With r²SCAN, we obtain for Dy₂MgTa₂WN₆ (Cmcm) a volume of 11.3 Å³ per atom.
Calculations on SbSe (P2₁/m) (temperature: 600, bands: hse06, carriers: electrons, doping: 19) with strained cells' levels (r2SCAN, without spin-orbit coupling) yield an electrons' deformation potential of 1.6 eV.